Compound  Symmetry  System  Functional  Remark  Result  expt.
Ga4Al2P3Sb3  #115  neutral gallium vacancy defect (VGa) (site 2 of 2), pure-element reservoirs, 24-atom supercell  GGA-PBE  -  formation energy 2.35 eV  -
Cr2SbTe(11-20) surface  #187  film 8.0 angstroms in thickness  r2SCAN meta-GGA  doubtful: it includes the strain energy of another functional's geometry  surface energy γ 0.74 J m-2  -
HfSiC2(11-20) surface  #160  film 8.3 angstroms in thickness  PET-MAD-S 1.6 (machine-learned potential)  -  surface energy γ 1.62 J m-2  -
Sb2Te3  #62  sheet, number of layers: 1  PBE0@PBE  -  theoretical E_gap 1.84 eV  bulk Sb2Te3 (tetradymite, R-3m): band gap 0.3 eV (298 K)
Hf3TiSSe7  Cm  sheet, 2 layers  PBE+D3(BJ)  -  mean nearest-neighbour distance 2.552 Å; thickness between the outermost atoms 9.246 Å; mean interlayer spacing ⟨d⟩ 6.027 Å  -
ordered In0.2Ga0.8As  #160  -  GGA-PBE  -  lattice constant a 4.127 Å; c 50.64 Å; mass density 5.125 g/cc; mean nearest-neighbour distance 2.502 Å; shortest interatomic distance 2.480 Å  -
ordered Sn1.5Si1.5N4  #174  sulfur dopant on a nitrogen site (SN) (next to 3 Si), substituted fraction x = 1/16  MACE-MPA-0 (machine-learned potential)  -  substitutional energy 1.91 eV  -
BaSrHfSnO6  #82  -  HSE06 hybrid DFT  -  theoretical E_gap 5.81 eV  -
hexagonal diamond Si(11-20) surface  #194  7.6 Å slab, dangling bonds saturated with H  HSE06 hybrid DFT  -  VBM depth below vacuum 5.34 eV  -
C15 HfW2  -  -  GGA-PBEsol  -  density of states N(E) averaged over approximately EF ± 0.4 eV 0.453 states/eV per atom  -
RbYS2  #166  -  MACE-MPA-0 (machine-learned potential)  -  E_f -1.87 eV/atom  -
In3GaSeS3  -  sheet  GGA-PBEsol  -  E_f -0.54 eV/atom  -